When the band of the bend of SiH bonded to three Si (8 modes per cell) at the reacting site after the step GeCl4(g) → GeCl3* + Cl* (at two bonded surface atoms (bare Si and bare Si)) on Si(110) slab with H atoms on the remaining surface sites (1.3 nm² per periodic cell) is calculated with rev-vdW-DF2 (remark: not checked against measurements; the product may have lower forms), the infrared intensity (per cell, field normal to the surface) is 3.4 km/mol.

We ran PBEsol on HSE06 geometries on Mn on Ga's site next to interstitial F in wurtzite GaN in P63mc (charge +2, spin 1/2, about Cs symmetry, nucleus: Ga with 4 N at 1.93 to 2.04 Å, 3.24 Å from the atom with the most spin, mean of 2 alike) (remark: may be spin-contaminated; the isotropic part lacks core polarization) and found that its isotropic ⁶⁹Ga hyperfine coupling a is 42.8 MHz and its axial ⁶⁹Ga hyperfine coupling b (A∥ = a + 2b) is 2.75 MHz.